DFT results

With HSEsol, we obtain for a (11-20) film of Hf3TiP4 (about 7 Å thick, with Sb for the outermost P) a density of states within about 0.2 eV of the Fermi level of 0.426 states/eV per atom.

Calculations on a 2D sheet of AsP₃ (Cm, #8) (3 monolayers) with r²SCAN+D3(BJ) yield a cleavage energy of 0.32 J/m².